W2TeO9 (P4/mmm, #123) was studied in DFT (PBEsol), where its volume equals 14 Å³ per atom. Within AM05, WGe (P-6m2, #187) is found to have a volume of 16 Å³ per atom.